Simulation summary

1. V4Au2CN [P-3m1], B substituting for C, 1 in 4: r2SCAN DOS within ~0.4 eV of EF 0.661 states/eV per atom
2. Sc5ZrP6 [C2/m], neutral P vacancy (site 2 of 2), 36-atom cell: PBEsol DOS within ~0.4 eV of EF 0.287 states/eV per atom
3. SrCaIr2Si2 [P4mm, no. 99], Co_Ir, 1 of 8 replaced: r2SCAN DOS within ~0.4 eV of EF 0.447 states/eV per atom
4. Sr2TiPd3As4 [P-4m2, no. 115]: HSE06 DOS within ~0.4 eV of EF 0.320 states/eV per atom
5. Hf3ZrS5Te3 [P3m1, no. 156]: r2SCAN+D3(BJ) DOS within ~0.4 eV of EF 0.199 states/eV per atom
6. Ca2MgZn4Al3 [P-4m2, no. 115], neutral Zn_Al (5-fold site), calculated in a cell of 30 atoms: r2SCAN DOS within ~0.4 eV of EF 0.421 states/eV per atom
7. Ru3Co5 [Cmm2, no. 35], neutral V_Co (next to 8 Co and 4 Ru), calculated in a cell of 32 atoms: r2SCAN DOS within ~0.4 eV of EF 1.109 states/eV per atom, degree of spin polarisation around EF -15.47 %, total spin magnetic moment of the cell 36.23 μB, maximum local spin moment 1.968 μB
8. Ta2Co [I4/mcm, no. 140], Nb_Ta, 1 of 16 replaced: HSE06 DOS within ~0.4 eV of EF 0.651 states/eV per atom